We ran r²SCAN on Mo7Nb3 (C2/m) and found that its K0 is 243 GPa. When C14 Laves phase TiFe2 (P63/mmc) is calculated with r²SCAN, the lowest formation energy of an AB + BA antisite defect pair is 1.16 eV.